crystal  symmetry  case  method  remark  minimum eigenvalue of ΔP_ij = P_ij(saddle) − ⟨P_ij(ground state)⟩, averaged over orientations, P being the elastic dipole tensor (positive for expansion) [eV]  second-largest eigenvalue of the migration dipole tensor P_sad − ⟨P_gs⟩, ground state averaged over its orientations, positive sign for dilation [eV]  maximum eigenvalue of the elastic dipole difference P_saddle − ⟨P_gs⟩, with ⟨ ⟩ the average over orientations (positive = expansive) [eV]
4H-SiC  -  diffusion of Si-site Sb via Si vacancies, path: the lowest for long-range travel, charge -2  r2SCAN meta-GGA  a rival form or path lies close; the supercell may bias an open shell's anisotropy; not checked against measurements  -16.5  -4.2  11.7
orthorhombic HfO₂  #29  Hᵢ migration, path: the lowest for long-range travel along one line, charge -1  HSE06 hybrid DFT  not checked against measurements  -14.1  -1.8  7.0